We ran rev-vdW-DF2 on one Ni-for-Al substitution 2.9 Å deep in NiAl(100) with Al termination and found that its height of Ni above the clean surface's top atoms is -2.80 Å, its displacement of Ni from the lattice site is 0.05 Å, its distance from Ni to the nearest Al is 2.55 Å, its distance from Ni to the nearest Ni is 2.56 Å, its Bader charge of Ni is -0.32 e and its largest displacement of a host atom is 0.25 Å.